CuNi₅Ag₆Al₄ in Fmm2 by DFT (PBEsol) -> volume per atom 14 A^3/atom
AuIn₂Sn₂Sb in R3̄m by DFT (PBEsol) -> cell length a 5.377 Å, unit cell dimension c 17.96 Å
Al5P4Sb in Imm2 by DFT (r2SCAN) -> crystal density 2.868 g/cm^3, average nearest-neighbor distance 2.397 Å, cell length a 3.963 Å, cell length b 19.86 Å, unit cell dimension c 5.598 Å, average distance from P to its 4 nearest neighbors 2.388 Å
Cs2MgI4 in I4/mmm, (100) surface, 8.7 Å film by MACE-MPA-0 (machine-learned potential) -> E_surf 0.1 J/m²
hP12-WB₂ in P6₃/mmc, substitutional gallium on the boron site (Ga_{B}) (site 2 of 3), sublattice concentration 1/32 by vdW-DF3-opt1 -> electronic DOS in a window of about ±0.4 eV centered on the Fermi energy 0.285 states/eV per atom
CuSO4 in P-42c, (101) surface, 11.8 Å film by DFT (PBEsol) (remark: doubtful) -> spin polarization near the Fermi level 3.63 %
La₄HfAs₅ in I4 by SevenNet-l3i5 (machine-learned potential) -> volume per atom 27 A^3/atom
NbRu2Al in Fm-3m, Cd substituting for Al, 1 in 8 by DFT (r2SCAN) -> cell length a 6.175 Å, mean dopant–neighbour distance over the 8 closest atoms 2.739 Å, ΔV_atom/V_atom 1.041 %
La2Cu2O5 in Pbam, W substituting for La, 1 in 8 by optB88-vdW -> electronic DOS in a window of about ±0.4 eV centered on the Fermi energy 0.201 states/eV per atom
Gd₃Ag₃SiGe₂ in P6̄ by hybrid DFT (HSE06) (remark: doubtful: it includes the strain energy of another functional's geometry) -> mixing energy relative to GdAgSi and GdAgGe in the P6̄2m structure -0.189 meV/atom
Hg₄STe₃ in P4̄m2, substitutional silver on the mercury site (Ag_{Hg}) (next to 4 Te), sublattice concentration 1/16 by DFT (r2SCAN) -> ΔE_sub 0.4 eV
FrAgSnCl2F4 in C2 by HISS -> B_0 15 GPa
Y₄InSe₃(100) slab in I4/mmm, 14.5 Å slab by DFT (PBEsol) -> electronic DOS in a window of about ±0.2 eV centered on the Fermi energy 0.311 states/eV per atom
In3Al2P4As in Imm2 by hybrid DFT (HSE06) -> E_form -0.5 eV atom⁻¹
Ti₆VRh₅ in Cmmm by hybrid DFT (HSE06) -> calculated E_g 0.0 eV
RaCd2P2 in P-3m1, (11-20) surface, 6.6 Å film by DFT (PBEsol) -> CBM depth below vacuum 3.4 eV
Nb₂IrSi₂(100) slab in P4/mbm, 6.1 Å slab by hybrid DFT (HSE06) -> calculated E_g 0.0 eV
Hf₂Zr₂WC₅ in R3m, substitutional sodium on the hafnium site (Na_{Hf}) (site 2 of 2), sublattice concentration 1/6 by DFT (r2SCAN) -> electronic DOS in a window of about ±0.4 eV centered on the Fermi energy 0.324 states/eV per atom
Sr₄YSe₅ in I4/m, neutral strontium-site vacancy (V_{Sr}), 30-atom cell, μ_i = μ_i(pure element) by mBEEF (remark: doubtful: it includes the strain energy of another functional's geometry) -> defect formation enthalpy ΔH_f 1.1 eV
CaYS2 in P63/mmc, Zr substituting for Ca, 1 in 8 by DFT (r2SCAN) -> cell length a 3.892 Å, unit cell dimension c 13.24 Å, mean dopant–neighbour distance over the 6 closest atoms 2.758 Å, ΔV_atom/V_atom -1.672 %
SrGeF(112̄0) slab in R3̄m, 8.1 Å slab by hybrid DFT (HSE06) -> calculated lowest direct bandgap 0.791 eV
Ca₄SmB₃O₁₀ in Cm, substitutional strontium on the calcium site (Sr_{Ca}) (site 1 of 2), sublattice concentration 1/8 by DFT (PBEsol) -> cell length a 8.104 Å, cell length b 16.04 Å, unit cell dimension c 3.560 Å, mean dopant–neighbour distance over the 6 closest atoms 2.472 Å, ΔV_atom/V_atom 1.691 %
Co₂Cu₅Al₅ in P3m1, substitutional platinum on the cobalt site (Pt_{Co}) (next to 6 Al and 6 Co), x_Pt = 25% by DFT (PBEsol) (remark: doubtful: two programs disagree under PBEsol) -> net spin magnetization integrated over the cell 0.000 μ_B, maximum local spin moment 0.000 μ_B
SiGeO₄ in I4̄ by RPA@r2SCAN -> mixing energy relative to SiO₂ and GeO₂ in the I4̄2d structure 8.725 meV/atom